DFT results

Task: estimate the r2SCAN+rVV10 result for a-Te₅₃Ge₃₀Se₁₇ (remark: a learned potential made the glass).
Answer: ρ 5.129 g/cc, E-modulus 19.3 GPa, CN_avg 2.66, bond length averaged over all bonds 2.598 angstrom and energy of formation from the elements -0.000605 eV per atom

Q: What does r2SCAN+rVV10 give for amorphous In30Zn28Al22Mg20 oxide (remark: a learned potential made the glass)?
A: The ρ is 5.042 g/cc, the E-modulus is 111 GPa, the cation coordination number (mean) is 4.79, the bond length averaged over all bonds is 2.018 angstrom and the energy of formation from the elements is -2.24 eV per atom.

Q: What does r2SCAN+rVV10 give for amorphous Sb27Ge15Si12Se46 (remark: a learned potential made the glass)?
A: The ρ is 4.640 g/cc, the E-modulus is 21.3 GPa, the CN_avg is 2.82, the bond length averaged over all bonds is 2.528 angstrom and the energy of formation from the elements is -0.164 eV per atom.

Q: What does r2SCAN+rVV10 give for a-In₂O₃-Al₂O₃-WO₃ (molar ratio 61.4:14:24.6) (remark: a learned potential made the glass)?
A: The ρ is 6.507 g/cc, the E-modulus is 97.6 GPa, the cation coordination number (mean) is 5.45, the bond length averaged over all bonds is 2.070 angstrom and the energy of formation from the elements is -2.08 eV per atom.

Q: What does r2SCAN with HSE06's shift give for a-Nb₂O₅-TiO₂ (molar ratio 35.1:64.9) (remark: a learned potential made the glass)?
A: The calculated optical band gap (Tauc) is 4.13 eV and the refractive index at 633 nm is 2.304.

Q: What does r2SCAN with HSE06's shift give for a-SiO₂-CaO-P₂O₅ (molar ratio 70.1:26.8:3.1) (remark: a learned potential made the glass)?
A: The calculated optical band gap (Tauc) is 6.92 eV and the refractive index at 633 nm is 1.543.

Task: estimate the r²SCAN result for a-La₂O₃-Sc₂O₃-HfO₂ (molar ratio 30.7:26.8:42.5) (remark: a learned potential made the glass).
Answer: static dielectric constant ε0 24.2

Task: estimate the r2SCAN with HSE06's shift result for a-SiO₂-P₂O₅ (molar ratio 93:7) (remark: a learned potential made the glass).
Answer: calculated optical band gap (Tauc) 7.91 eV and refractive index at 633 nm 1.477

Q: What does r2SCAN+rVV10 give for a-Hf₀.₄₈Zr₀.₃₅Si₀.₁₇O₀.₈₆N₀.₇₆ (remark: a learned potential made the glass)?
A: The ρ is 7.433 g/cc, the E-modulus is 155 GPa, the cation coordination number (mean) is 5.70, the bond length averaged over all bonds is 2.098 angstrom and the energy of formation from the elements is -2.60 eV per atom.

Task: estimate the r2SCAN with HSE06's shift result for a-Ta₂O₅-Y₂O₃-ZrO₂ (molar ratio 47.9:23.1:29.1) (remark: a learned potential made the glass).
Answer: calculated optical band gap (Tauc) 4.88 eV and refractive index at 633 nm 2.092

Task: estimate the r2SCAN with HSE06's shift result for amorphous As22Se61Te17 (remark: a learned potential made the glass).
Answer: refractive index at 1550 nm 3.218

Q: What does a learned potential give for amorphous Ge25As16Te59?
A: The ρ is 5.211 g/cc, the number density is 29.77 atoms/nm³ and the ⟨CN⟩ is 2.752.

Task: estimate the r2SCAN with HSE06's shift result for amorphous Zn57Ge26Al17 oxide (remark: a learned potential made the glass).
Answer: refractive index at 633 nm 1.853

Q: What does r2SCAN+rVV10 give for a-Si₉₂O₈ (mass density 2.285 g cm⁻³) (remark: a learned potential made the glass)?
A: The E-modulus is 114 GPa, the bond length averaged over all bonds is 2.304 angstrom, the energy of formation from the elements is -0.0643 eV per atom and the hydrostatic stress (compression positive) is -0.54 GPa.

Task: estimate the r2SCAN with HSE06's shift result for amorphous As49Se51 (remark: a learned potential made the glass; this method failed a lab check: Tauc gap, between like materials).
Answer: calculated optical band gap (Tauc) 1.38 eV

Q: What does r²SCAN give for amorphous Ge33Se34S33 (remark: a learned potential made the glass)?
A: The static dielectric constant ε0 is 7.04.

Task: estimate the r2SCAN+rVV10 result for a-ZnO-Ga₂O₃-In₂O₃-Al₂O₃ (molar ratio 49.6:22.6:17.3:10.5) (remark: a learned potential made the glass).
Answer: ρ 5.357 g/cc, E-modulus 98.4 GPa, cation coordination number (mean) 4.52, bond length averaged over all bonds 1.973 angstrom and energy of formation from the elements -2.00 eV per atom

Q: What does r2SCAN+rVV10 give for a-In₂O₃-ZnO-SnO₂-ZrO₂ (molar ratio 27.4:38.2:17.8:16.6) (remark: a learned potential made the glass)?
A: The ρ is 6.366 g/cc, the E-modulus is 117 GPa, the cation coordination number (mean) is 5.45, the bond length averaged over all bonds is 2.104 angstrom and the energy of formation from the elements is -2.02 eV per atom.

Q: What does r2SCAN+rVV10 give for amorphous Si77Li23 oxide (remark: a learned potential made the glass)?
A: The ρ is 2.302 g/cc, the E-modulus is 70.9 GPa, the cation coordination number (mean) is 3.92, the bond length averaged over all bonds is 1.705 angstrom and the energy of formation from the elements is -2.89 eV per atom.

Task: estimate the r2SCAN with HSE06's shift result for amorphous Sn56In24Si12W8 oxide (remark: a learned potential made the glass).
Answer: calculated optical band gap (Tauc) 2.97 eV and refractive index at 633 nm 2.000

Q: What does r²SCAN give for amorphous Si60H22N18 at 2.321 g/cm³ (remark: a learned potential made the glass)?
A: The static dielectric constant ε0 is 11.9.

Task: estimate the r2SCAN with HSE06's shift result for a-Al₂O₃-SnO₂-In₂O₃-Ga₂O₃ (molar ratio 23.8:46.2:18.5:11.5) (remark: a learned potential made the glass).
Answer: refractive index at 633 nm 1.935

Q: What does r²SCAN give for a-In₂O₃-MgO (molar ratio 85.2:14.8) (remark: a learned potential made the glass)?
A: The static dielectric constant ε0 is 15.6.

Task: estimate the r2SCAN+rVV10 result for a-Ta₂O₅-SiO₂-HfO₂ (molar ratio 47.1:33.8:19.1) (remark: a learned potential made the glass).
Answer: ρ 6.652 g/cc, E-modulus 79.1 GPa, cation coordination number (mean) 5.29, bond length averaged over all bonds 1.915 angstrom and energy of formation from the elements -3.07 eV per atom